First-principles data

wurtzite CdSe (P63mc) with Ga on 2.78% of the Cd sites (4.9×10²⁰ cm⁻³), periodic array of neutral dopants, at the undoped r2SCAN+rVV10 lattice, no spin-orbit coupling / LAK on r²SCAN geometries (remark: the same calculation in HSE06 missed its lab check) / calculated doping-induced band gap change between the host-like band edges -0.083 eV
GaN (P63mc) with In on 6.25% of the Ga sites (2.7×10²¹ cm⁻³), periodic array of neutral dopants, at the undoped r2SCAN lattice, no spin-orbit coupling / r2SCAN (remark: the same calculation in HSE06 missed its lab check) / calculated doping-induced band gap change between the host-like band edges -0.138 eV
β-phase Ga₂O₃ (C2/m) at a doping level of 3.2×10²¹ cm⁻³ (Re substituting for 8.33% of the Ga atoms), periodic array of neutral dopants, site beside 6 O, at the undoped r2SCAN lattice, no spin-orbit coupling / LAK on r²SCAN geometries (remark: the same calculation in HSE06 missed its lab check; dopant states pin the Fermi level, so the carrier count is an estimate) / calculated doping-induced band gap change between the host-like band edges 0.254 eV
InAlP2 (P-4m2) with C on 3.12% of the P sites (6.8×10²⁰ cm⁻³), ordered alloy, periodic array of neutral dopants, at the undoped r2SCAN lattice, no spin-orbit coupling / r2SCAN (remark: the same calculation in HSE06 missed its lab check) / calculated doping-induced band gap change between the host-like band edges -0.005 eV
As-doped InSb (F-43m, 4.5×10²⁰ cm⁻³, 3.12% of Sb sites substituted), periodic array of neutral dopants, at the undoped r2SCAN+rVV10 lattice, no spin-orbit coupling / HSE06 on r²SCAN geometries (remark: this method missed its lab check) / calculated doping-induced band gap change between the host-like band edges -0.069 eV
oxygen-doped 4H-SiC (P6_3mc) with [O_Si] = 7.6×10²⁰ cm⁻³ (1.56% of that sublattice), periodic array of neutral dopants, site beside 4 C (hexagonal), at the undoped r2SCAN lattice, site symmetry m, no spin-orbit coupling / TASK on r²SCAN geometries (remark: not checked against measurements; another form is close in energy, and other methods may prefer it; other states lie between the host-like edges) / calculated doping-induced band gap change between the host-like band edges 0.001 eV
cubic BN (F-43m) with Sn on 1.56% of the B sites (1.3×10²¹ cm⁻³), periodic array of neutral dopants, at the undoped r2SCAN lattice, no spin-orbit coupling / HSE06 on r²SCAN geometries (remark: this method missed its lab check) / calculated doping-induced band gap change between the host-like band edges -0.144 eV
Fd-3m diamond containing 1.4×10²¹ cm⁻³ of substitutional As (0.781% of all C sites), periodic array of neutral dopants, at the undoped r2SCAN lattice, no spin-orbit coupling / HSE06 on r²SCAN geometries (remark: this method missed its lab check) / calculated doping-induced band gap change between the host-like band edges -0.173 eV
GaN (P63mc) with In on 2.78% of the Ga sites (1.2×10²¹ cm⁻³), periodic array of neutral dopants, at the undoped r2SCAN lattice, no spin-orbit coupling / LAK on r²SCAN geometries (remark: the same calculation in HSE06 missed its lab check) / calculated doping-induced band gap change between the host-like band edges -0.054 eV
In₂O₃:S (Ia-3, 4.17% of O sites, [S] = 1.9×10²¹ cm⁻³), periodic array of neutral dopants, at the undoped r2SCAN lattice, no spin-orbit coupling / HSE06 on r²SCAN geometries (remark: this method missed its lab check; other states lie between the host-like edges) / calculated doping-induced band gap change between the host-like band edges 0.156 eV
MgZnO2 (Pmc21) with Al on 3.12% of the Zn sites (6.6×10²⁰ cm⁻³), ordered alloy, periodic array of neutral dopants, at the undoped r2SCAN lattice, no spin-orbit coupling / r2SCAN (remark: the same calculation in HSE06 missed its lab check) / calculated doping-induced band gap change between the host-like band edges -0.027 eV
silicon-doped P6₃mc InN with 2.78% substitution on the indium sublattice (8.9×10²⁰ dopant atoms/cm³), periodic array of neutral dopants, at the undoped r2SCAN lattice, no spin-orbit coupling / TASK on r²SCAN geometries (remark: the same calculation in HSE06 missed its lab check) / calculated doping-induced band gap change between the host-like band edges -0.037 eV
In2O3 (Ia-3) with Br on 2.08% of the O sites (9.5×10²⁰ cm⁻³), periodic array of neutral dopants, at the undoped r2SCAN lattice, no spin-orbit coupling / TASK on r²SCAN geometries (remark: the same calculation in HSE06 missed its lab check) / calculated doping-induced band gap change between the host-like band edges -0.033 eV
InAlP2 (P-4m2) with Te on 6.25% of the P sites (1.4×10²¹ cm⁻³), ordered alloy, periodic array of neutral dopants, at the undoped r2SCAN lattice, no spin-orbit coupling / r2SCAN (remark: the same calculation in HSE06 missed its lab check) / calculated doping-induced band gap change between the host-like band edges -0.060 eV
2H-WSe₂:P (P63/mmc, [P] = 3.2×10²⁰ cm⁻³, 1% of Se sites), bulk layered crystal, periodic array of neutral dopants, at the undoped r2SCAN+rVV10 lattice, no spin-orbit coupling / LAK on r²SCAN+rVV10 geometries (remark: the same calculation in HSE06 missed its lab check) / calculated doping-induced band gap change between the host-like band edges -0.050 eV
Sb-doped CdTe (F-43m, 4.5×10²⁰ cm⁻³, 3.12% of Te sites substituted), periodic array of neutral dopants, at the undoped r2SCAN+rVV10 lattice, no spin-orbit coupling / LAK on r²SCAN geometries (remark: the same calculation in HSE06 missed its lab check) / calculated doping-induced band gap change between the host-like band edges -0.099 eV
cubic BN (F-43m) doped with O on 1.56% of the N sites (1.3×10²¹ cm⁻³), periodic array of neutral dopants, at the undoped r2SCAN lattice, no spin-orbit coupling / HSE06 on r²SCAN geometries (remark: this method missed its lab check) / calculated doping-induced band gap change between the host-like band edges -0.100 eV
InSb (F-43m) with Si on 3.12% of the Sb sites (4.5×10²⁰ cm⁻³), periodic array of neutral dopants, at the undoped r2SCAN+rVV10 lattice, no spin-orbit coupling / LAK on r²SCAN geometries (remark: the same calculation in HSE06 missed its lab check) / calculated doping-induced band gap change between the host-like band edges 0.000 eV
substitutionally V-doped HfS₂ (P-3m1, 2.08% of Hf sites, 3.1×10²⁰ cm⁻³), bulk layered crystal, periodic array of neutral dopants, at the undoped r2SCAN+rVV10 lattice, no spin-orbit coupling / r²SCAN on r²SCAN+rVV10 geometries (remark: not checked against measurements; other states lie between the host-like edges) / calculated doping-induced band gap change between the host-like band edges 0.016 eV
S-doped 2H-MoSe₂ (P63/mmc, 6.25% of Se sites substituted, 2.0×10²¹ cm⁻³), bulk layered crystal, periodic array of neutral dopants, at the undoped r2SCAN+rVV10 lattice, no spin-orbit coupling / LAK on r²SCAN+rVV10 geometries (remark: the same calculation in HSE06 missed its lab check) / calculated doping-induced band gap change between the host-like band edges -0.004 eV